We ran r²SCAN+rVV10 with HSE06 band edges on rhombohedral Ga2O3 (0001) with a trigonal HfS2 (0001) overlayer and found that its valence-band offset (film minus the substrate) is 0.32 eV and its conduction-band offset (film minus the substrate) is -2.46 eV.